| compound | symmetry | case | functional | remark | result |
|---|---|---|---|---|---|
| La<sub>2</sub>GeS | I4<sub>1</sub>/amd | (001)-oriented surface | DFT-r2SCAN | on (001), next to Ge and La | r2SCAN activation energy for dissociation of adsorbed H<sub>2</sub> 0.67 eV; E<sub>a</sub>(H<sub>2</sub>(g) dissociative adsorption, r2SCAN) 0.536 eV; r2SCAN energy of H<sub>2</sub> fragments coadsorbed on neighboring sites 0.53 eV; DFT-r2SCAN transition-state energy for bond cleavage in H<sub>2</sub> 0.54 eV |
| Mn<sub>6</sub>FeZnN<sub>2</sub> (manganese iron zinc nitride) | P4/mmm | (001)-oriented surface | DFT-r2SCAN | on the MnZn side of (001), next to Mn | r2SCAN activation energy for dissociation of adsorbed H<sub>2</sub> 0.16 eV; E<sub>a</sub>(H<sub>2</sub>(g) dissociative adsorption, r2SCAN) 0.09 eV; DFT-r2SCAN transition-state energy for bond cleavage in H<sub>2</sub> 0.09 eV |
| SrGaGe (strontium gallium germanide) | P6<sub>3</sub>/mmc | (10-14)-oriented surface | DFT-r2SCAN | on (10−14), next to Ge and Sr | r2SCAN activation energy for dissociation of adsorbed H<sub>2</sub> 0.53 eV; E<sub>a</sub>(H<sub>2</sub>(g) dissociative adsorption, r2SCAN) 0.43 eV; DFT-r2SCAN transition-state energy for bond cleavage in H<sub>2</sub> 0.43 eV |
| α-Ta<sub>2</sub>C | - | (01-11)-oriented surface | DFT-r2SCAN | on (01−11), next to Ta | r2SCAN activation energy for dissociation of adsorbed H<sub>2</sub> 0.08 eV; r2SCAN energy of H<sub>2</sub> fragments coadsorbed on neighboring sites -0.81 eV; DFT-r2SCAN transition-state energy for bond cleavage in H<sub>2</sub> -0.18 eV |
| 4H-ZnS | P63mc | (11-20) surface | DFT-r2SCAN | on (11−20), next to S and Zn | r2SCAN activation energy for dissociation of adsorbed H<sub>2</sub> 1.20 eV; E<sub>a</sub>(H<sub>2</sub>(g) dissociative adsorption, r2SCAN) 1.14 eV; r2SCAN energy of H<sub>2</sub> fragments coadsorbed on neighboring sites 0.94 eV; DFT-r2SCAN transition-state energy for bond cleavage in H<sub>2</sub> 1.14 eV |
| Zr<sub>3</sub>B<sub>4</sub> (zirconium boride) | Immm | (001)-oriented surface | DFT-r2SCAN | on (001), next to Zr | r2SCAN activation energy for dissociation of adsorbed H<sub>2</sub> 0.04 eV; r2SCAN energy of H<sub>2</sub> fragments coadsorbed on neighboring sites -1.47 eV; DFT-r2SCAN transition-state energy for bond cleavage in H<sub>2</sub> -0.10 eV |
| FeZr<sub>3</sub>I<sub>3</sub> (iron zirconium iodide) | P2<sub>1</sub>/m | (001)-oriented surface | DFT-r2SCAN | on (001), next to Zr | r2SCAN activation energy for dissociation of adsorbed H<sub>2</sub> 0.80 eV; E<sub>a</sub>(H<sub>2</sub>(g) dissociative adsorption, r2SCAN) 0.691 eV; r2SCAN energy of H<sub>2</sub> fragments coadsorbed on neighboring sites 0.58 eV; DFT-r2SCAN transition-state energy for bond cleavage in H<sub>2</sub> 0.69 eV |
| ZrOsGe (zirconium osmium germanide) | P-62m | (11-21)-oriented surface | DFT-r2SCAN | on the OsGe side of (11−21), next to Zr | r2SCAN activation energy for dissociation of adsorbed H<sub>2</sub> 0.15 eV; DFT-r2SCAN transition-state energy for bond cleavage in H<sub>2</sub> -0.10 eV |
| MgHf<sub>4</sub>N<sub>5</sub> (magnesium hafnium nitride) | I4/m | (001)-oriented surface | DFT-r2SCAN | on (001), next to Hf and N | r2SCAN activation energy for dissociation of adsorbed H<sub>2</sub> 0.68 eV; E<sub>a</sub>(H<sub>2</sub>(g) dissociative adsorption, r2SCAN) 0.567 eV; r2SCAN energy of H<sub>2</sub> fragments coadsorbed on neighboring sites 0.34 eV; DFT-r2SCAN transition-state energy for bond cleavage in H<sub>2</sub> 0.57 eV |
| Zr5CuSb3 | P63/mcm | (10-10) surface | DFT-r2SCAN | on (10−10), next to Zr | r2SCAN activation energy for dissociation of adsorbed H<sub>2</sub> 0.07 eV; r2SCAN energy of H<sub>2</sub> fragments coadsorbed on neighboring sites -1.17 eV; DFT-r2SCAN transition-state energy for bond cleavage in H<sub>2</sub> -0.25 eV |
| Cd2V2O7 | C2/m | (110) surface | DFT-r2SCAN | on (110), nearest to Cd and O | r2SCAN activation energy for dissociation of adsorbed H<sub>2</sub> 0.70 eV; E<sub>a</sub>(H<sub>2</sub>(g) dissociative adsorption, r2SCAN) 0.588 eV; r2SCAN energy of H<sub>2</sub> fragments coadsorbed on neighboring sites 0.52 eV; DFT-r2SCAN transition-state energy for bond cleavage in H<sub>2</sub> 0.59 eV |
| Eu2ZnSn3 | P63/mmc | (10-14) surface | DFT-r2SCAN | on (10−14), next to Eu and Zn | r2SCAN activation energy for dissociation of adsorbed H<sub>2</sub> 0.27 eV; E<sub>a</sub>(H<sub>2</sub>(g) dissociative adsorption, r2SCAN) 0.129 eV; DFT-r2SCAN transition-state energy for bond cleavage in H<sub>2</sub> 0.13 eV |
| Cu<sub>2</sub>CdGeTe<sub>3</sub>Se | Cm | (010)-oriented surface | DFT-r2SCAN | on (010), next to Cu | r2SCAN activation energy for dissociation of adsorbed H<sub>2</sub> 0.66 eV; E<sub>a</sub>(H<sub>2</sub>(g) dissociative adsorption, r2SCAN) 0.588 eV; DFT-r2SCAN transition-state energy for bond cleavage in H<sub>2</sub> 0.59 eV |
| Zr<sub>3</sub>Co<sub>4</sub>Ge<sub>4</sub> (zirconium cobalt germanide) | Immm | (121)-oriented surface | DFT-r2SCAN | on (121), next to Co | r2SCAN activation energy for dissociation of adsorbed H<sub>2</sub> 0.09 eV; DFT-r2SCAN transition-state energy for bond cleavage in H<sub>2</sub> -0.37 eV |
| CuZn<sub>2</sub>AlS<sub>4</sub> (copper zinc aluminum sulfide) | I-42m | (101)-oriented surface | DFT-r2SCAN | on (101), next to S and Zn | r2SCAN activation energy for dissociation of adsorbed H<sub>2</sub> 0.45 eV; E<sub>a</sub>(H<sub>2</sub>(g) dissociative adsorption, r2SCAN) 0.34 eV; DFT-r2SCAN transition-state energy for bond cleavage in H<sub>2</sub> 0.34 eV |
| Pu2ZnBi4 | P-4m2 | (001) surface | DFT-r2SCAN | on the Pu side of (001), next to Bi and Pu | r2SCAN activation energy for dissociation of adsorbed H<sub>2</sub> 0.88 eV; E<sub>a</sub>(H<sub>2</sub>(g) dissociative adsorption, r2SCAN) 0.697 eV; DFT-r2SCAN transition-state energy for bond cleavage in H<sub>2</sub> 0.70 eV |
| SrCuSn<sub>2</sub> intermetallic | Cmcm | (110)-oriented surface | DFT-r2SCAN | on (110), next to Sn and Sr | r2SCAN activation energy for dissociation of adsorbed H<sub>2</sub> 0.54 eV; E<sub>a</sub>(H<sub>2</sub>(g) dissociative adsorption, r2SCAN) 0.447 eV; r2SCAN energy of H<sub>2</sub> fragments coadsorbed on neighboring sites 0.34 eV; DFT-r2SCAN transition-state energy for bond cleavage in H<sub>2</sub> 0.45 eV |
| AuCu3-type ScIn3 | Pm-3m | (111) surface | DFT-r2SCAN | on (111), next to Sc | r2SCAN activation energy for dissociation of adsorbed H<sub>2</sub> 0.84 eV; E<sub>a</sub>(H<sub>2</sub>(g) dissociative adsorption, r2SCAN) 0.558 eV; DFT-r2SCAN transition-state energy for bond cleavage in H<sub>2</sub> 0.56 eV |
| Gd4As3 | I-43d | (211) surface | DFT-r2SCAN | on the second side of (211), next to Gd | r2SCAN activation energy for dissociation of adsorbed H<sub>2</sub> 0.26 eV; E<sub>a</sub>(H<sub>2</sub>(g) dissociative adsorption, r2SCAN) 0.076 eV; r2SCAN energy of H<sub>2</sub> fragments coadsorbed on neighboring sites -1.57 eV; DFT-r2SCAN transition-state energy for bond cleavage in H<sub>2</sub> 0.08 eV |
| Ta<sub>5</sub>Sb<sub>4</sub> (tantalum antimonide) | I4/m | (110)-oriented surface | DFT-r2SCAN | on (110), next to Ta | r2SCAN activation energy for dissociation of adsorbed H<sub>2</sub> 0.40 eV; r2SCAN energy of H<sub>2</sub> fragments coadsorbed on neighboring sites -0.03 eV; DFT-r2SCAN transition-state energy for bond cleavage in H<sub>2</sub> -0.02 eV |
| AcNbO4 | I41/a | (001) surface | DFT-r2SCAN | on (001), next to Ac, Nb and O | r2SCAN activation energy for dissociation of adsorbed H<sub>2</sub> 1.09 eV; E<sub>a</sub>(H<sub>2</sub>(g) dissociative adsorption, r2SCAN) 0.988 eV; r2SCAN energy of H<sub>2</sub> fragments coadsorbed on neighboring sites 0.61 eV; DFT-r2SCAN transition-state energy for bond cleavage in H<sub>2</sub> 0.99 eV |
| GdCdIn<sub>2</sub> intermetallic | Cmcm | (110)-oriented surface | DFT-r2SCAN | on (110), next to Cd and Gd | r2SCAN activation energy for dissociation of adsorbed H<sub>2</sub> 0.66 eV; E<sub>a</sub>(H<sub>2</sub>(g) dissociative adsorption, r2SCAN) 0.606 eV; DFT-r2SCAN transition-state energy for bond cleavage in H<sub>2</sub> 0.61 eV |
| CuMg2InSe4 | Cm | (010) surface | DFT-r2SCAN | on (010), next to In and Se | r2SCAN activation energy for dissociation of adsorbed H<sub>2</sub> 0.84 eV; E<sub>a</sub>(H<sub>2</sub>(g) dissociative adsorption, r2SCAN) 0.697 eV; r2SCAN energy of H<sub>2</sub> fragments coadsorbed on neighboring sites 0.50 eV; DFT-r2SCAN transition-state energy for bond cleavage in H<sub>2</sub> 0.70 eV |
| SrAg<sub>8</sub>In<sub>4</sub> intermetallic | I4/mmm | (101)-oriented surface | DFT-r2SCAN | on the first side of (101), next to In and Sr | r2SCAN activation energy for dissociation of adsorbed H<sub>2</sub> 0.62 eV; E<sub>a</sub>(H<sub>2</sub>(g) dissociative adsorption, r2SCAN) 0.522 eV; DFT-r2SCAN transition-state energy for bond cleavage in H<sub>2</sub> 0.52 eV |